- β1-Ni3Si, Be incorporated on the Si sublattice, substitution level 1/8: HISS N(E) within ~0.4 eV of EF 0.496 states/eV per atom
- Zr3Nb2N5 in No. 12, neutral Nb-on-Zr antisite (site 1 of 2), cell size N_atoms = 30: OFR2 N(E) within ~0.4 eV of EF 0.319 states/eV per atom
- Nb5Se4 in No. 87, Pt incorporated on the Nb sublattice (12-fold site), 20% Pt substitution: HISS N(E) within ~0.4 eV of EF 0.377 states/eV per atom
- Li2PdSb in No. 216, neutral Pd-on-Li antisite (next to 4 Li and 4 Pd), cell size N_atoms = 32: r2SCAN meta-GGA N(E) within ~0.4 eV of EF 0.321 states/eV per atom